## neutral hydrolysis of the Si–C bond of the SiC or SiCO model cluster Si(OH)3-CH(SiH3)2 in water, associative route in pure H₂O, 3 explicit waters in addition to the reactants
ωB97M-V/C-PCM//B3LYP-D4 results
remark: this method missed its lab check
Gibbs free energy of association of the separated reactants into the reactant complex at 25 °C: 9.3 kJ mol⁻¹
free energy of the adduct intermediate relative to the isolated reactants at 25 °C: 116.9 kJ mol⁻¹
G(TS2) − ΣG(isolated reactants) for Si–C breaking with 3 H transfers at 25 °C: 166.2 kJ mol⁻¹
Gibbs free energy of the product complex relative to the separated reactants at 25 °C: -59.9 kJ mol⁻¹

## *SiH2Br → *SiHBr + *H over Mo(321)
harmonic transition-state theory on rev-vdW-DF2 results
remark: this method missed its lab check on barriers; the saddle has no imaginary mode on a rigid slab
log10(k1/s⁻¹), forward step, T = 200 °C: 12.4
log10(k1/s⁻¹), forward step, T = 300 °C: 12.4
log10(k1/s⁻¹), forward step, T = 400 °C: 12.4
log10 of the reverse rate coefficient in s⁻¹ per surface site at 300 °C, for unit coverages of the reacting species: 6.0

## Ag in place of one Ni atom 2.1 Å below the Al/Ni-terminated NiAl(110) surface
RPBE on rescaled rev-vdW-DF2 geometries results
remark: the same calculation in rev-vdW-DF2 missed its lab check on pure metals
Ag_Ni defect formation energy (μ_Ag from solid Ag, μ_Ni from ferromagnetic bulk Ni): 1.56 eV
segregation energy E_seg with respect to the same type of site at a depth of 4.2 Å (negative if this site is favoured): -0.16 eV

## SiH2I2(ads) → SiH2I(ads) + I(ads) on Si-terminated NbSi2(10-12)
optB88-vdW//rev-vdW-DF2 results
remark: the same calculation in rev-vdW-DF2 missed its lab check; an adsorbate has partly split; it probably has a faster way to split
barrier height from the adsorbed reactant to the transition state: 0.02 eV

## non-crystalline Ga-Zn oxide of metal composition Ga:Zn = 2:1, O atom (bonded to 2 Ga and 1 Zn at 1.81 to 2.04 Å), defect-free, melt-quenched sample 1
r2SCAN results
remark: such values missed their lab check; a learned potential made the glass; the sign means little, as η is near 1
¹⁷O quadrupole coupling constant (C_Q): -5.34 MHz
quadrupole asymmetry parameter η: 0.99

## CaAuBi (space group F-43m, no. 216), geometry optimized at the r²SCAN level
r2SCAN + Boltzmann transport with a constant relaxation time results
remark: this method missed its lab check on Hall coefficients for a constant mean free path; without dispersion, so weakly bound layers or chains may lie too far apart
ordinary low-field Hall coefficient RH at 295 K (negative for electrons): -52.4 ×10⁻¹⁰ m³/C

## gaseous C6H5I, name: iodobenzene
ωB97X-D3(BJ) results
C–I bond length: 2.083 Å
C–C bond distance: 1.389 Å
C–H bond length: 1.083 Å

## the gas-phase dissociation IrH(CO)4 → Ir(CO)4 + H
PBE0-D3(BJ)//ωB97X-D3(BJ) results
remark: not checked against measurements
ΔE_diss(0 K): 3.01 eV